DFT results

We ran LDA on strontium zinc oxide [#62] (remark: doubtful: it includes the strain energy of another functional's geometry) and found that its energy of formation is -2.4 eV per atom.
When Sn2Cd3S2Te3 [R-3m] is calculated with HSE06 (remark: doubtful: it includes the strain energy of another functional's geometry), the energy of formation is -0.4 eV per atom.
When Sn₃S₄Se₂ [#156] is calculated with MACE-MPA-0+D3(BJ) (machine-learned potential), the energy of formation is -0.5 eV per atom.
We ran GGA-PBEsol on Sn₃PbS₈ [#89] and found that its energy of formation is -0.3 eV per atom.
We ran PET-OMat-S (machine-learned potential) on K₂Mg₂AsBi [#99] and found that its energy of formation is -0.5 eV per atom.
When Fr₂TlInBr₆ [#225] is calculated with r²SCAN+SOC, the energy of formation is -1.5 eV per atom.
We ran r²SCAN on CuIn2AsSe2 [I-4m2] and found that its energy of formation is -0.5 eV per atom.
When Y2TeH4 [R-3m] is calculated with GGA-PBEsol, the energy of formation is -0.9 eV per atom.